Simulation summary

Formula; Symmetry; Case; Functional; Remark; Result
orthorhombic MoPd4W; Pmmn; -; DFT (r2SCAN); -; "crystal density 13.12 g cm⁻³; average nearest-neighbor distance 2.729 Å; lattice constant a 2.755 Å; lattice parameter b 3.940 Å; unit-cell edge length c 16.45 Å; mean nearest-neighbour (NN) distance of palladium for a coordination number of 12 2.762 Å"
triclinic C3Cr2Hf2; P-1; cobalt incorporated on the chromium sublattice, 1 in 10; MACE-MPA-0 (machine-learned potential); -; energy of substitution 0.56 eV
tetragonal Pt5Sn2; P4/mmm; nickel incorporated on the platinum sublattice (12-fold site), 1 in 20; GAM; -; energy of substitution 0.22 eV
WC-type tantalum mononitride; -; arsenic incorporated on the tantalum sublattice, 1 in 18; DFT (PBEsol); -; energy of substitution 4.90 eV
TiAu3Zn3; R-3; -; DFT (r2SCAN); doubtful; "G_VRH 36.95 GPa; Hill-averaged Young's modulus 100.5 GPa; elastic stiffness c11 161.2 GPa; elastic stiffness c12 90.29 GPa; elastic stiffness c13 97.74 GPa; elastic stiffness c33 185.2 GPa"
tetragonal CaCu2Sr2; P4/mbm; yttrium incorporated on the calcium sublattice, 1 in 6; N12; -; DOS within ~0.4 eV of E_F 0.682 states/eV per atom
Ca4Sb2S; I-42d; neutral Ca interstitial, 28-atom cell, from the pure elements; DFT (PBEsol); -; formation enthalpy 2.86 eV
Ba2PdCuN; P4/mmm; Cl substituting for N, 1 in 6; DFT (r2SCAN); -; DOS within ~0.4 eV of E_F 0.264 states/eV per atom
cubic AlCuRu; F-43m; -; TM; doubtful: it includes the strain energy of another functional's geometry; E_form 0.32 eV per atom
rhombohedral FeMnNi2; R3m; -; DFT (PBEsol); doubtful; softest optical mode frequency at q = 0 (negative if unstable) 114.1 cm-1
triclinic MoNaO2; P-1; vanadium incorporated on the molybdenum sublattice (site 2 of 2), 1 in 8; hybrid DFT (HSE06); doubtful: the cell isn't fully relaxed; DOS within ~0.4 eV of E_F 0.090 states/eV per atom
orthorhombic Cs2PtSSe; Imm2; -; DFT (PBEsol); -; "G_VRH 14.99 GPa; Hill-averaged Young's modulus 39.08 GPa; Poisson's ratio (Voigt–Reuss–Hill average) 0.304"
hexagonal BiK2Rb; P-6m2; -; DFT (r2SCAN); -; atomic volume 47.3 Å3/atom
orthorhombic Al3Pd (100); Pnma; 6.7 Å film; DFT (r2SCAN); -; surface energy per unit area 1.12 J/m2
tetragonal CoRhSi2Sr; I-4m2; germanium incorporated on the silicon sublattice, 1 in 10; PET-OMat-S (machine-learned potential); -; energy of substitution 0.30 eV
trigonal CHfNNb; P3m1; -; DFT (PBEsol); -; "DOS within ~0.2 eV of E_F 0.300 states/eV per atom; G_VRH 159.9 GPa; Hill-averaged Young's modulus 405.6 GPa; elastic stiffness c11 544.7 GPa; elastic stiffness c12 171.6 GPa; elastic stiffness c13 150.5 GPa"
MgBeHg4S6; Cm; -; DFT (PBEsol); -; E_form -0.52 eV per atom
tetragonal FePd7; I4/mmm; neutral palladium vacancy (next to 2 Fe and 10 Pd), 32-atom cell, Fe-rich; BEEF-vdW; doubtful: it includes the strain energy of another functional's geometry; formation enthalpy 0.84 eV
rhombohedral Ni3Pt (11-20); R-3m; 6.5 Å film; DFT (r2SCAN); -; surface energy per unit area 2.19 J/m2
L12 FePd3; Pm-3m; Ru substituting for Pd, 1 in 24; DFT (PBEsol); doubtful; net μ_spin per cell 33.33 μB
tetragonal LiNi2P2; I4/mmm; cadmium incorporated on the lithium sublattice, 1 in 5; r2SCAN+SOC; -; energy of substitution 1.83 eV
orthorhombic FGaS; Pnnm; -; r2SCAN+D3(BJ); -; atomic volume 17.3 Å3/atom
monoclinic BiMg6Sn5; C2/m; -; DFT (r2SCAN); -; DOS within ~0.4 eV of E_F 0.380 states/eV per atom
tetragonal Au3Nb; P4/mmm; silver incorporated on the gold sublattice (next to 8 Au and 4 Nb), 1 in 24; PET-OMAD-S (machine-learned potential); -; energy of substitution 0.44 eV
monoclinic Al2CFe2La2 (010); C2/m; 4.2 Å film; DFT (r2SCAN); -; surface energy per unit area 1.47 J/m2
monoclinic Sb2Te5; C2/m; sheet, 3 layers; HSE06+D3(BJ); doubtful: the result may have an error that comes from the set-up or the analysis; electron affinity 4.35 eV
BaCaZn2Sn2; P-3m1; (11-20) surface, 7.0 Å film; PET-MAD-S 1.6 (machine-learned potential); -; surface energy per unit area 0.84 J/m2
CuIn4Ni; -; (101) film, about 7 Å thick ({111} on the underlying cubic axes), with Al for the outermost In; hybrid DFT (HSE06); -; theoretical band gap 0.00 eV
Sr2Pt4CuAl3; P-4m2; neutral Al-on-Pt antisite (site 2 of 3), 30-atom cell, from the pure elements; MACE-MPA-0 (machine-learned potential); -; formation enthalpy 1.70 eV
L10 IrNb; -; -; WC; -; DOS within ~0.4 eV of E_F 0.824 states/eV per atom
CaTiIr2Ge; I-4m2; -; DFT (PBEsol); -; E_form -0.65 eV per atom
tetragonal GeScSe; P4/nmm; -; r2SCAN+rVV10; -; DOS within ~0.2 eV of E_F 0.345 states/eV per atom